PBE run on cubic NiAsSe [P2_13] finished: formation energy = -0.3 eV/atom
SevenNet-0 (machine-learned potential) run on AgNaTiO3 [C2/c] finished: formation energy = -2.0 eV/atom
PBEsol run on Fe6Ni2As3P [Pm] finished: formation energy = -0.3 eV/atom
PBEsol run on orthorhombic Cs2PbSnBr3Cl3 [Cmmm] finished: formation energy = -1.5 eV/atom
PET-MAD-S 1.6 (machine-learned potential) run on BiSb3Se4Te2, isolated sheet finished: formation energy = -0.2 eV/atom
SevenNet-l3i5 (machine-learned potential) run on MgZn2O3 [Cm] finished: formation energy = -1.8 eV/atom
PBEsol run on rhombohedral ordered GaAl0.75In0.25O3 [R3] (remark: doubtful: it includes the strain energy of another functional's geometry) finished: formation energy = -2.3 eV/atom
optB86b-vdW run on monoclinic ordered WSe0.25Te1.75 [Pm] (remark: doubtful: it includes the strain energy of another functional's geometry) finished: formation energy = -0.1 eV/atom
SevenNet-0 (machine-learned potential) run on Sc3In2N5 [R-3m] finished: formation energy = -1.1 eV/atom
PET-OMat-S (machine-learned potential) run on tetragonal HfWZr4Ti2N8 [I4/mmm] finished: formation energy = -1.5 eV/atom
PBE run on tetragonal ordered Ta0.6Nb0.4C [I4/mmm] finished: formation energy = -0.6 eV/atom
PBEsol run on tetragonal LuB2C2 [P4/mbm] finished: formation energy = -0.4 eV/atom
SevenNet-0 (machine-learned potential) run on monoclinic Sn6Ge8Si3C3 [Pm] finished: formation energy = 0.4 eV/atom
PBE run on orthorhombic HfZrTi2VN5 [Imm2] (remark: doubtful: it includes the strain energy of another functional's geometry) finished: formation energy = -1.8 eV/atom
WC run on orthorhombic ordered In0.75Al0.125Ga0.125P0.25Sb0.75 [Imm2] (remark: doubtful: it includes the strain energy of another functional's geometry) finished: formation energy = -0.1 eV/atom
PBE run on Li4AgCuSb2 [R3m] finished: formation energy = -0.4 eV/atom
PBE run on TaNbP2 [Imm2] finished: formation energy = -1.0 eV/atom
r2SCAN+D3(BJ) run on rhombohedral Sb2Se3 [R-3m], sheet, 1 layer finished: formation energy = -0.2 eV/atom
PW91 run on rocksalt PbS (remark: doubtful: it includes the strain energy of another functional's geometry) finished: formation energy = -0.6 eV/atom [lab value: formation enthalpy -98.6 kJ/mol (298 K)]
PBEsol run on Nb2O5 [Cm] finished: formation energy = -2.7 eV/atom [lab value: Nb2O5 (phase not stated): formation enthalpy -1940 kJ/mol (298 K)]
PBEsol run on hexagonal Hf3Fe3Pb2Ge (hafnium iron lead germanide) [P-6] finished: formation energy = -0.1 eV/atom
r2SCAN+rVV10 run on monoclinic TaWSSe3 [Pm] (remark: doubtful: it includes the strain energy of another functional's geometry) finished: formation energy = -0.8 eV/atom
PBE run on orthorhombic ordered Ga0.4Al0.6P0.6As0.4 [Imm2] finished: formation energy = -0.5 eV/atom
PBE run on monoclinic PtMo3Te4Se4 [Pm] (remark: doubtful: it includes the strain energy of another functional's geometry) finished: formation energy = -0.3 eV/atom